Simulation summary

crystal & system & method & remark & solute segregation energy, referenced to a substitutional site in bulk W (negative values favour segregation) [eV] \\
\hline
Ta segregated at the Σ9 (114)[1$\bar{1}$0] symmetric tilt grain boundary in bcc W & substituted for the most compressed W atom, one solute atom per 0.85 nm² of grain boundary & r2SCAN meta-GGA & this method missed its lab check & 0.56 \\